Calculations on the (411) surface of FeCo3Be4 (Im-3m) with DFT-r2SCAN yield a surface energy of 2.50 J/m2.